Calculated properties

SevenNet-0 (machine-learned potential) gives tetragonal Pd$_{5}$Ni$_{2}$ (space group I4/mmm) a second-order elastic constant C$_{44}$ of 93.96 GPa, a polycrystalline Poisson's ratio ν (Hill average) of 0.370, a polycrystalline longitudinal elastic wave velocity v$_{l}$ of 4.751 km/s, a speed of sound (shear waves, polycrystal) of 2.157 km/s and a θ$_{D}$ from elastic constants of 299.3 K. HSE06 predicts that a (110) slab of tetragonal FeCo$_{2}$Pt$_{5}$Ni$_{2}$ (space group P4/mmm) (3.8 Å slab) (remark: doubtful: the cells may be in different spin or electronic states, so their differences needn't come from the stated change) has a magnetic moment of 1.22 μ_B/atom. PBEsol gives a Zr substitutional on Ti in tetragonal Ti$_{2}$Mo$_{2}$Ru (space group I4/mmm) (1/10 substitution) a density of states within about 0.4 eV of the Fermi energy of 0.534 states/eV per atom. SOGGA11 gives a Hf substitutional on Zr (8-fold site) in hexagonal Zr$_{5}$Pb$_{3}$Te (space group P6$_{3}$/mcm) (1/20 substitution) a density of states within about 0.4 eV of the Fermi energy of 0.548 states/eV per atom. HSE06 gives a (010) slab of orthorhombic Cs$_{2}$PdS$_{2}$ (space group Cmc2$_{1}$) (12.5 Å slab) a calculated minimum vertical band gap of 1.792 eV. HSE06 predicts that a Pb substitutional on Ru in WC-type ruthenium monoboride (1/18 substitution) has an energy of substitution of 6.53 eV. AM05 gives Cd substituting for Bi (site 1 of 2) in MnBi2GeS6 (space group R3) (1 in 6) (remark: not the ground state; doubtful: the moment doesn't fit the electron count, so bands are partly filled on this k-mesh) a net μ$_{spin}$ per cell of 10.23 μB and a maximum site-projected spin moment of 3.802 μB. r2SCAN predicts that a neutral Sn vacancy (site 2 of 7) in Sn7Ge9 (space group P3m1) (48-atom cell, Ge-rich) (remark: doubtful) has an E$_{f}$ of 2.70 eV. PET-OMAD-S (machine-learned potential) predicts that La substituting for Sr in SrCaBi6 (space group P4/mmm) (1 in 4) has an energy of substitution of 0.07 eV. PBEsol predicts that a neutral Pt monovacancy (site 5 of 5) in tetragonal Pt$_{12}$AgZn$_{3}$ (space group P4/mmm) (32-atom cell, chemical potentials of the pure elements) has an E$_{f}$ of 1.36 eV. PBEsol gives a (110) slab of cubic VIrAl$_{2}$ (space group Fm$\bar{3}$m) (6.4 Å slab) an electron work function of 4.67 eV. MS-B86bl gives a neutral S monovacancy (site 2 of 8) in trigonal VW$_{2}$TaS$_{8}$ (space group P3m1) (36-atom cell, chemical potentials of the pure elements) (remark: doubtful: it includes the strain energy of another functional's geometry) an E$_{f}$ of 0.87 eV.